First-principles data

formula	symmetry	theory	remark	result
NbCl5	P21/c	r2SCAN+rVV10	-	elastic constant (C11) 20.2 GPa; elastic constant (C12) 9.1 GPa; elastic constant (C13) 7.1 GPa; elastic constant (C22) 18.8 GPa; elastic constant (C23) 9.4 GPa; elastic constant (C33) 20.9 GPa
Ac2NpN2Te2	C2/m, #12	r2SCAN+rVV10	-	elastic constant (C46) 4.2 GPa
MgAl10O16	R3m, #160	r²SCAN	-	bulk over shear modulus 1.84; longitudinal sound speed 9.92 km/s; transverse sound speed 5.57 km/s; mean sound speed 6.20 km/s; Debye temperature 879 K; minimum lattice thermal conductivity 2.7 W/(m K)
Y2Cu2O2SeS	P4mm	r²SCAN	-	electron density of states mass 0.37 m_e; effective density of conduction states at 300 K 5.6e+18 per cm³; distance to the next conduction band 0.55 eV; hole mass 1.0 m_e; hole density of states mass 2.8 m_e; effective density of valence states at 300 K 1.2e+20 per cm³
Li3Sc2HfS6	C2/m, #12	r²SCAN	-	resistivity times mean free path along worst axis 57.7 ×10⁻¹⁶ Ω m²
La3ScSi2	Immm, #71	r²SCAN	-	formation energy -0.58 eV/atom
TbAl3Cl12	P3_112, #151	r2SCAN+rVV10	4f levels left out	energy above hull 39 meV/atom; density 2.33 g/cm³
AgZn2MnSe4	I-42m, #121	r²SCAN	-	log moment slope with log volume 0.47; hydrostatic bulk modulus 58.4 GPa